Simulation summary

At the hybrid DFT (HSE06) level, C on Si's site near the interface of SiO2 on the polar faces of 4H-SiC (1.4 Å into the 4H-SiC from interface 2, the C face, (000-1), of 4H-SiC against SiO2, at a site bonded to 4 C) (remark: one site in one model; one charge is only metastable; this method missed its lab check) shows a thermodynamic transition level ε(+1/0) relative to the 4H-SiC valence band maximum of -0.06 eV, a +1/0 charge-transition level with respect to the 4H-SiC CBM, positive below it of 3.20 eV, a defect level (+1/0) above EV of a-SiO2 of 2.30 eV, a trap level (+1/0) below EC of a-SiO2 of 5.17 eV, a thermodynamic transition level ε(0/-1) relative to the 4H-SiC valence band maximum of 3.63 eV and a 0/-1 charge-transition level with respect to the 4H-SiC CBM, positive below it of -0.50 eV.